Simulation summary

1. Si0.5Ge0.5(100)-(2×1), with one H on each dimer atom versus amorphous SiO2 with 4.1 OH per nm², initial uptake of methylsilane with no inhibitor, precursor at 10 Pa: transition-state theory on HSE06-D3(BJ)//r2SCAN+rVV10 (no better than guessing on published processes) (remark: r2SCAN+rVV10 missed its lab check on sticking probabilities; first steps on ideal surfaces, not a film's selectivity; one patch of a glass that a learned potential made; the slab has a lower form; this approach missed its lab check on selectivity) log10 of the uptake rate on H-terminated SiGe over that on SiO2 (400 °C) -3.4, log10 of the uptake rate on H-terminated SiGe over that on SiO2 (500 °C) -2.8, log10 of the uptake rate on H-terminated SiGe over that on SiO2 (600 °C) -2.2